- rutile tin dioxide, defect pair of a substitutional Zn impurity at the Sn site and a substitutional Sb impurity at the Sn site, charge 0, spin 1/2, about Cs symmetry, nucleus: Zn with 6 O at 2.05 to 2.27 Å, part of the defect, 2.27 Å from the atom with the most spin: PBEsol on HSE06 geometries quadrupole coupling eQVzz/h of ⁶⁷Zn 14.0 MHz, net spin on the atom (in its Voronoi cell) -0.004 electrons